the (101) ClK₃O surface (No. 62) was studied in r²SCAN+rVV10, where its surface energy equals 0.3 J/m².